Computed values

ωB97M-V/SMD//B3LYP-D4 predicts that the third intermediate in the aqueous cleavage of the Si-N bond of Si(NH2)2F-NHSiH3 (a cluster model of silicon nitride) by acid hydrolysis with H3O⁺ (1 further explicit water, etchant at 1 mol/L, associative path; at this point: adduct) has a WBI of the Si–N bond to the leaving group of 0.43, a net atomic charge of the silicon centre from intrinsic atomic orbitals of 1.83 e and a leaving N atom charge (IAO) of -0.93 e.

LDA on rescaled PBEsol geometries predicts that the close-packed steps (A and B in turn) on the (0001) surface of Ti (P63/mmc) (unreconstructed, one layer high, from the vicinal (01-14) surface with terraces 5.0 Å wide, mean of two alternating steps) (remark: such dipoles came out smaller than the few measured ones) has a step dipole per period along the edge (positive values lower the work function) of 0.315 D.

DD-r²SCAN predicts that $\mathrm{Li_{Zn}}$-$\mathrm{H_{i}}$ in InGaZnO$_4$ (IGZO) (P2/m) (ordered cation arrangement, most stable geometry at each charge q) (remark: the supercell may bias an open shell's anisotropy; not checked against measurements) has a strain derivative of the defect formation energy, dE_f/dε, for biaxial tension in the (001) plane, q = +1, E$_F$ at the VBM of 59 meV/% and a formation energy change per unit tensile strain under [100] uniaxial stress, q = +1, E$_F$ at the valence band maximum of 13 meV/%.

binary-encounter-Bethe (BEB) theory on Hartree-Fock orbitals with an ωB97M-V threshold predicts that gaseous SH(NEtMe) (name: (ethylmethylamido)hydridosulfur) (remark: not checked against measurements) has a maximum total electron-impact ionization cross section of 14.1 Å² and an electron energy E$_{max}$ at peak ionization cross section of 73 eV.

a mean-field microkinetic model on RPBE//rev-vdW-DF2 (worse than guessing on published processes) gives thermal ALD of IrAl on Al/Ir-terminated IrAl(110) from IrH(PF3)4, then Al(CH3)2Cl, then H2 (doses: 10 Pa for 2 s then 100 Pa for 10 s then 100 Pa for 10 s, with 5 s purges) (remark: this model missed its lab check; growth from the precursor alone may be false; no growth of IrAl; that may be false, as this functional puts deposition too far uphill) a net Al gain per ALD cycle at a substrate temperature of 100 °C of 0.00 atoms/nm² and a net Ir gain per ALD cycle at a substrate temperature of 100 °C of 0.00 atoms/nm².

LDA gives a bilayer of PtSSe (S-Pt-Se from the bottom) on H-MoTe2 sliding from AbA BaC to AbA CbA stacking (stacking notation starts at the bottom, capitals mark anions, common in-plane lattice imposed on the layers) (remark: not checked against measurements) a lattice const. of 3.526 Å, a change in the electrostatic potential rise from the vacuum below to the vacuum above of -183.9 mV, a switchable 2D polarization (half the absolute change in out-of-plane dipole moment per unit area) of 0.814 pC/m, a sliding barrier (out of AbA CbA stacking) of 33.63 meV per unit cell, a sliding barrier per area (out of AbA CbA stacking) of 3.123 meV/Å² and an activation barrier E$_a$ for lateral sliding from the AbA BaC stacking order of 29.39 meV per unit cell.

harmonic transition-state theory on RPBE//rev-vdW-DF2 gives SiCl$_2$F$_2$* → SiClF$_2$* + Cl* on the Si-terminated NbSi$_2$(10-12) surface a lg(k$_{rev}$/s⁻¹) at 300 °C, site-normalised, unit coverages of 2.4 and a log10 of the reactive sticking coefficient at 300 °C of -11.7.

scalar-relativistic LDA gives the isolated neutral Sr–Sn diatomic system (lowest potential curve found, separated-atom asymptote set to zero) (remark: not checked against measurements) an interatomic potential energy U(r) at r = 2.2 Å of 1.849 eV, an interatomic potential energy U(r) at r = 2.4 Å of 0.180 eV, an interatomic potential energy U(r) at r = 2.6 Å of -0.995 eV and an interatomic potential energy U(r) at r = 2.8 Å of -1.552 eV.

ωB97M-V/SMD//B3LYP-D4 predicts that the aqueous cleavage of the Si-H bond of Si(OSiH3)3-H (a cluster model of silicon's native oxide) by HF2⁻ with NH4⁺ (associative mechanism, 3 additional explicit waters, preformed etchant complex at 1 mol/L) (remark: this method missed its lab check) has a gas-phase electronic contribution to the activation free energy at 25 °C of 16.0 kJ mol⁻¹, a continuum solvation term of the activation Gibbs energy ΔG‡ at 25 °C of 1.3 kJ mol⁻¹, a zero-point energy contribution to the Gibbs free energy of activation at 25 °C of 2.7 kJ mol⁻¹, a ΔH‡_thermal (25 °C, excl. ZPE) of -0.2 kJ mol⁻¹ and a −TΔS‡ at 25 °C of 59.0 kJ mol⁻¹.

transition-state theory on rev-vdW-DF2//r²SCAN+rVV10 (no better than guessing on published processes) predicts that the initial uptake of bis(ethylcyclopentadienyl)ruthenium after the inhibitor pentanenitrile (100 Pa; a layer with a one-molecule gap in each cell wherever it stays) on bare Ru(0001) versus methylated amorphous SiO2 (a model of SiOCH), with 2.8 Si-CH3 and 1.4 OH per nm² (precursor at 10 Pa) (remark: this method missed its lab check on sticking probabilities; first steps on ideal surfaces, not a film's selectivity; one patch of a glass that a learned potential made; the slab may have a lower form; this approach missed its lab check on selectivity; uptake on Ru(0001) is rough; uptake on SiOCH may be too high) has a log10(R_Ru(0001)/R_SiOCH) for uptake at 250 °C of 13.3 and a log10(R_Ru(0001)/R_SiOCH) for uptake at 350 °C of 10.5.

RPBE on rescaled rev-vdW-DF2 geometries predicts that Cl_Ti defect at a depth of 2.8 Å in Si/Ti-terminated C54-TiSi$_2$(131) (Cl relaxes to an off-site position, axes chosen so that a < b < c) (remark: the same calculation in rev-vdW-DF2 missed its lab check on pure metals; metastable, as a structure with a displaced host atom lies over 1 eV lower; reference state: a host atom moved far off its site; reference state: metastable, as a structure with a displaced host atom lies lower) has an E$_{seg}$ (vs. equivalent site 4.6 Å deep, negative when this site is preferred) of -0.18 eV.

r²SCAN+rVV10 gives the ligand transfer F* + Al(C2H5)3 → C2H5* + AlF(C2H5)2, which hands C2H5 to a top Hf atom (originally bonded to 5 F and 3 O) on HfO$_2$(-111) (monoclinic, fluorinated surface, 18.3 F/nm²) (lateral cell area of 1.31 nm²) (remark: the starting site has a lower form; the surface is metastable, as it has a lower form) a Bader charge of the reacting Hf atom at the transition state of 2.71 e, a Bader charge of the reacting F atom at the transition state of -0.84 e, a Bader charge of the reacting Al atom at the transition state of 2.41 e and a Bader charge of the reacting C atom at the transition state of -0.46 e.

r²SCAN+rVV10//rev-vdW-DF2 gives the reaction ring-C5* → CCCCC* on Ir(211) (ring-C5: a ring of bare carbon atoms) (remark: not checked against measurements) a ΔE of reaction with adsorbates at infinite separation of -1.46 eV.

r²SCAN-D4//ωB97X-D3(BJ) predicts that the reaction GeOI(g) + e⁻ → GeO⁺(g) + I(g) + 2e⁻ (remark: not checked against measurements) has a 0 K thermochemical threshold energy of 11.53 eV.

LAK ΔSCF on r²SCAN geometries predicts that an O atom (neighbours Zn at 1.96 Å (which has 4 O), In at 2.09 Å (6 O), In at 2.10 Å (6 O)) in amorphous In-Ga-Zn oxide (In:Ga:Zn = 2:1:1) (defect-free, quenched sample 2) (remark: not checked against measurements; a learned potential made the glass) has a core-electron binding energy shift ΔCEBE of O 1s from the O mean in the defect-free film of -0.69 eV.

HSE06 predicts that an As dangling bond, one As, one Ga and one In backbond, near the Al$_2$O$_3$/In$_{0.5}$Ga$_{0.5}$As(001) interface with As-terminated In$_{0.5}$Ga$_{0.5}$As (1.3 Å into the In0.5Ga0.5As from interface 1, the upper As-terminated (001) face of In0.5Ga0.5As against Al2O3, total charge +1, reaction: As-H + H on an anion → bare As + H2) (remark: one path at one site in one model; the reactants have a lower arrangement; not checked against measurements) has an E$_a$,fwd of 0.95 eV and a reaction energy ΔE$_r$ (E$_{FS}$ − E$_{IS}$) of -0.25 eV.

r2SCAN predicts that the Σ17 (530)[001] symmetric tilt grain boundary in bcc W has a smallest distance between two W atoms of 2.49 Å.

PBEsol predicts that the Σ9 (111)/(-1-15)[1-10] asymmetric tilt grain boundary in fluorite NiSi2 (remark: not checked against measurements; a lower structure may exist) has a work of separation of the interface of 2.23 J m⁻².

r²SCAN+rVV10 gives the band of the symmetric Mo-O stretch of O bonded to Mo (one mode per cell) at the reacting site after the step O-H* + MoO2Cl2 → O-MoO2Cl* + HCl on Si(100)-(2×1):H,OH (one of each per dimer, OH at the same end of every dimer in a row) (lateral cell size 1.2 nm²) (remark: the product may have lower forms) a ν̃_harm of 1013 cm-1 and a harmonic band position after H → D exchange of 1013 cm-1.

r²SCAN+rVV10//rev-vdW-DF2 predicts that the decomposition of surface-bound CH$_3$CN to surface-bound CH$_2$CN and hydrogen adatom on Cu(111) (remark: the same calculation in rev-vdW-DF2 missed its lab check) has an activation energy from the adsorbed reactant of 1.24 eV and an apparent activation energy relative to the gas-phase reactant of 0.59 eV.

r2SCAN gives C on N's site next to C on Si's site in beta-Si3N4 (P63/m) (charge +1, C1 symmetry, local vibrational mode: the 2nd highest of 4, in a phonon gap) (remark: the structure may be metastable in r2SCAN) a mode kinetic energy fraction on N at 1.54 Å from the defect C atom (higher value of 2 such neighbors) of 0.22, a kinetic energy distribution (KED) fraction for the more weakly contributing of 2 N atoms located 1.54 Å from the defect C of 0.13, a fractional contribution to the mode kinetic energy from the defect's carbon closest to nitrogen of 0.11, a fraction of the mode's kinetic energy localized on the defect's C atom nearest to C of 0.10, a normalized kinetic energy distribution (KED) weight in the mode for a neighboring N atom 1.84 Å away from the defect's C of 0.07 and a normalized kinetic energy distribution (KED) weight in the mode for a neighboring N atom 1.49 Å away from the defect's C of 0.07.

HSE06 predicts that a Si atom (bonded to 1 O at 1.67 Å and 3 Si at 2.32 to 2.44 Å; 1.8 Å into the Si0.75Ge0.25 from the interface) in a stack of SiO2 on relaxed Si0.75Ge0.25(001) (remark: one small model of the interface; the alloy is an ordered stand-in) has a q_Si (IAO, ground state) of 0.49 e.

ωB97M-V//PBE0-D3(BJ) predicts that the gas-phase reaction AlMe3 + NH3 → AlMe2(NH2) + CH4 (remark: not checked against measurements) has an enthalpy of reaction at 298 K of -101.3 kJ mol⁻¹, a reaction Gibbs free energy at 298 K and 1 bar of -96 kJ mol⁻¹, a reaction Gibbs free energy at 500 K and 1 bar of -93 kJ mol⁻¹ and a reaction Gibbs free energy at 700 K and 1 bar of -91 kJ mol⁻¹.

r²SCAN+rVV10 predicts that tetragonal (P42/nmc) ZrO2 with Ge on 6.25% of the cation sites (clamped to the polar phase's (111) plane at -3% biaxial strain, in its own lowest orientation, one quasi-random Zr30Ge2O64 cell) (remark: the tetragonal cell is distorted, and is tetragonal only on average) has a mean Bader net atomic charge on germanium of 2.51 e, a mean Bader net atomic charge on zirconium of 2.69 e and a mean Bader net atomic charge on oxygen of -1.34 e.

ωB97M-V//ωB97X-D3(BJ) predicts that the gas-phase dissociation Ir(Me-amd)(CO)2 → Ir(CO)2 + Me-amd (Me-amd: N,N'-dimethylacetamidinato) (remark: not checked against measurements) has a BDE at 0 K of 4.18 eV.

transition-state theory on rev-vdW-DF2//r²SCAN+rVV10 (no better than guessing on published processes) predicts that the initial uptake of tricarbonyl(2,3-dimethylbutadiene)ruthenium after the inhibitor acetic acid (100 Pa; a layer with a one-molecule gap in each cell wherever it stays, which leaves SiOCH with none) on uncovered Cu(111) compared with a SiOCH surrogate, methylated amorphous SiO$_2$ carrying 2.8 Si-bound CH$_3$ and 1.4 OH per nm² (P$_{prec}$ = 10 Pa) (remark: this method missed its lab check on sticking probabilities; first steps on ideal surfaces, not a film's selectivity; one patch of a glass that a learned potential made; the slab may have a lower form; this approach missed its lab check on selectivity; uptake on Cu(111) is rough; uptake on SiOCH may be too low) has a log10(R_Cu(111)/R_SiOCH) for uptake at 150 °C of -12.8.

r²SCAN+rVV10 gives Si-doped rocksalt Al$_{0.67}$Sc$_{0.33}$N with Si on 6.25% of cation sites and charge-compensating cation vacancies on 2.08% (stress-free, Al$_{28}$Sc$_{16}$Si$_3$N$_{48}$ SQS supercell, one configuration) a mean Bader net atomic charge on aluminum of 2.52 e, a mean Bader net atomic charge on scandium of 1.89 e, a mean Bader net atomic charge on silicon of 3.09 e and a mean Bader net atomic charge on nitrogen of -2.30 e.

ωB97M-V//ωB97X-D3(BJ) predicts that the gas-phase dissociation YMe2(OH)⁺ → YMe(OH) + CH3⁺ (remark: not checked against measurements) has a fragmentation energy at 0 K of 4.83 eV.

PBEsol predicts that oxygen-deficient ferroelectric o-phase Hf$_{0.5}$Zr$_{0.5}$O$_2$ (Pca2_1), uncompensated, O-site vacancy fraction 3.12% ((001) film, ε$_{xx}$ = ε$_{yy}$ = +2%, single SQS cell (Hf$_{16}$Zr$_{16}$O$_{62}$)) (remark: not checked against measurements) has a theoretical band-gap energy (counting any defect levels) of 1.35 eV.

PBEsol on HSE06 geometries gives a vacancy of Si next to interstitial H in α-quartz SiO2 (P3221) (charge +1, spin 1, about C1 symmetry, nucleus: Si with 4 O at 1.61 to 1.70 Å, 3.7 Å from the atom with the most spin) (remark: the isotropic part lacks core polarization) a ²⁹Si isotropic hyperfine coupling constant of -0.22 MHz and an anisotropic ²⁹Si hyperfine constant b (A∥ = a + 2b) of -0.26 MHz.

CCSD(T)//PBE0-D3(BJ) predicts that the gas-phase reaction SiF4 + NH3 → SiF3(NH2) + HF has an enthalpy of reaction at 298 K of 68.6 kJ mol⁻¹.

binary-encounter-Bethe (BEB) theory on Hartree-Fock orbitals with an ωB97M-V threshold gives gaseous RuCp(SiH3)(CO)2 (name: dicarbonyl(cyclopentadienyl)(silyl)ruthenium) (remark: not checked against measurements; Hartree-Fock's electronic state may differ from DFT's) an electron-impact ionisation rate coefficient for Maxwellian electrons at kT = 2 eV of 6.7e-16 m³/s, an electron-impact ionisation rate coefficient for Maxwellian electrons at kT = 3 eV of 4.8e-15 m³/s, an electron-impact ionisation rate coefficient for Maxwellian electrons at kT = 5 eV of 3e-14 m³/s and an electron-impact ionisation rate coefficient for Maxwellian electrons at kT = 10 eV of 1.6e-13 m³/s.